DFT results

PbGeSiO6 (P2); DFT-r2SCAN; hole conductivity effective mass (directional harmonic mean) 2.929 m0
ordered Sr0.5Ca0.5TiO3 (P4/mmm); SevenNet-0 (machine-learned potential); bulk modulus K 172 GPa